Simulation summary

formula  symmetry  case  method  result
tetragonal Al6AgSr  P4/mmm, tetragonal  -  PBEsol  density of states within about 0.4 eV of the Fermi level 0.267 states/eV per atom
AuCu4In  F-43m  Ag substituting for In, 1 in 4  WC  density of states within about 0.4 eV of the Fermi level 0.330 states/eV per atom
cubic Al16Pt7Ti6  Fm-3m, cubic  Zr_Ti defect, 1 out of 6  PBEsol  density of states within about 0.4 eV of the Fermi level 0.331 states/eV per atom
tetragonal Cu4Pt5Mo  P4/mmm, tetragonal  Pd_Pt defect (site 2 of 3), 10% Pd substitution  LDA  density of states within about 0.4 eV of the Fermi level 0.879 states/eV per atom
orthorhombic VTiO4  Pnc2, orthorhombic  v_O[0] defect (next to 1 Ti and 2 V), 24-atom simulation cell  r²SCAN  density of states within about 0.4 eV of the Fermi level 0.240 states/eV per atom; spin polarisation near the Fermi level 99.45 %; net spin moment of the cell 6 μB; largest spin moment on one atom 1.317 μB
trigonal ScGe2BiSe5  P3m1, trigonal  Ag_Ge defect (site 2 of 2), 1 out of 8  rVV10  density of states within about 0.4 eV of the Fermi level 0.186 states/eV per atom
1T-NbSe2  P-3m1, trigonal  -  optB86b-vdW  density of states within about 0.4 eV of the Fermi level 0.550 states/eV per atom
tetragonal Ga2Ni9As  P4/mmm, tetragonal  V_Ga[0] defect, 48-atom simulation cell  PBEsol  density of states within about 0.4 eV of the Fermi level 0.970 states/eV per atom; spin polarisation near the Fermi level -19.60 %; net spin moment of the cell 6.452 μB; largest spin moment on one atom 0.357 μB
CaMg2La  Fm-3m  Sc substituting for Ca, 1 in 8  r²SCAN  density of states within about 0.4 eV of the Fermi level 0.871 states/eV per atom
CaPdCuGa  R3m  -  PBEsol  density of states within about 0.4 eV of the Fermi level 0.444 states/eV per atom
rhombohedral CoV3Ta2  R-3m, rhombohedral  N_i[0] defect, 24-atom simulation cell  LAK  density of states within about 0.4 eV of the Fermi level 0.903 states/eV per atom
orthorhombic ZrMnCuS4  Imma, orthorhombic  N_S defect (next to 1 Cu, 1 Mn and 2 Zr), 1 out of 16  r²SCAN  density of states within about 0.4 eV of the Fermi level 0.261 states/eV per atom; spin polarisation near the Fermi level 87.10 %; net spin moment of the cell 15 μB; largest spin moment on one atom 3.883 μB